Task: estimate the r²SCAN result for MoTa₃ [Fm3̄m, No. 225].
Answer: formation energy from the elements -0.1 eV atom⁻¹

Task: estimate the r²SCAN result for PSnSr [P4/nmm, No. 129].
Answer: formation energy from the elements -0.9 eV atom⁻¹

Q: What does r²SCAN give for IrSc₃Zn₂ [P3̄m1, No. 164]?
A: The formation energy from the elements is -0.7 eV atom⁻¹.

Task: estimate the HSE06+D3 result for InPSZn [R3m, No. 160].
Answer: formation energy from the elements -0.6 eV atom⁻¹

Task: estimate the r²SCAN+rVV10 result for AgCl₆Cs₂Sb double perovskite.
Answer: formation energy from the elements -1.6 eV atom⁻¹

Task: estimate the r²SCAN result for CdO₃Zn₂ [Cmc2₁, No. 36].
Answer: formation energy from the elements -1.5 eV atom⁻¹

Task: estimate the r²SCAN result for Nb₅W₄ [I4/mmm, No. 139].
Answer: formation energy from the elements 0.0 eV atom⁻¹

Task: estimate the r²SCANh result for O₆Sr₃W [P2₁/c, No. 14].
Answer: formation energy from the elements -3.0 eV atom⁻¹

Task: estimate the r²SCAN result for Ga₃La₃Ni₂ [Cmcm, No. 63].
Answer: formation energy from the elements -0.6 eV atom⁻¹

Task: estimate the r²SCAN result for chalcopyrite As₂GeMg.
Answer: formation energy from the elements -0.4 eV atom⁻¹

Task: estimate the rev-vdW-DF2 result for HoPtAs [P63/mmc].
Answer: formation energy from the elements -1.2 eV atom⁻¹

Task: estimate the r²SCAN+rVV10 result for Br₃InSn [R3c, No. 161].
Answer: formation energy from the elements -0.8 eV atom⁻¹

Task: estimate the HSE result for rippite (KNbO₇Si₂).
Answer: formation energy from the elements -2.8 eV atom⁻¹

Task: estimate the r²SCAN result for Cd₂Dy [P6/mmm, No. 191].
Answer: formation energy from the elements -0.4 eV atom⁻¹

Q: What does r²SCAN+rVV10 give for Nb5Se8 [C2/m]?
A: The formation energy from the elements is -1.0 eV atom⁻¹.

Task: estimate the rev-vdW-DF2 result for Ba₆O₂Sb₃ [I4/mmm, No. 139].
Answer: formation energy from the elements -1.7 eV atom⁻¹

Q: What does HSE give for CuGeAsTe [R3m]?
A: The formation energy from the elements is -0.1 eV atom⁻¹.

Q: What does r²SCAN+U give for KZrVF7 [Pnna]?
A: The formation energy from the elements is -3.6 eV atom⁻¹.

Task: estimate the r²SCAN+rVV10 result for GeLiSbSe₃ [P3m1, No. 156].
Answer: formation energy from the elements -0.5 eV atom⁻¹

Q: What does r²SCANh give for In₂MoO₆ [P321, No. 150]?
A: The formation energy from the elements is -1.9 eV atom⁻¹.

Q: What does r²SCAN give for Ca3Be2Ge4 [C2/m]?
A: The formation energy from the elements is -0.6 eV atom⁻¹.

Task: estimate the r²SCAN+rVV10 result for lakargiite (CaO₃Zr).
Answer: formation energy from the elements -3.7 eV atom⁻¹
Experimentally, it has a formation enthalpy of -1766.9 kJ/mol (perovskite, 298.15 K).

Q: What does HSEsol give for CaPb₃Se₄ [Cmmm, No. 65]?
A: The formation energy from the elements is -1.0 eV atom⁻¹.

Q: What does r²SCAN give for BePt [Pm3̄m, No. 221]?
A: The formation energy from the elements is -0.8 eV atom⁻¹.